First-principles data

According to r2SCAN, In4GaP5 [I-4] has a net magnetic moment μ of 0.00 μ_B/atom.

According to r2SCAN+rVV10, AcPo₄Ra₄Sb [#87] has a net magnetic moment μ of 0.00 μ_B/atom.

According to optB86b-vdW, Tl2PdSe2 [Pbam] has a net magnetic moment μ of 0.00 μ_B/atom.

At the PBE level, BaGe₂Ru₂ [#139] shows a net magnetic moment μ of 0.00 μ_B/atom.

At the r2SCAN level, Fe₆NiSn [#166] shows a net magnetic moment μ of 2.13 μ_B/atom.

According to r2SCAN, CuF₆Pb₂ [#4] has a net magnetic moment μ of 0.00 μ_B/atom.

According to r2SCAN, AgOsO3 [Pnma] has a net magnetic moment μ of 0.00 μ_B/atom.

At the r2SCAN level, BiCuLaSb [#129] shows a net magnetic moment μ of 0.00 μ_B/atom.